crystal & symmetry & theory & enthalpy of formation [eV per atom] \\
\hline
Ag2 Hg1 Se2 Sn1 Te2 & Fmm2 & LDA & -0.12 \\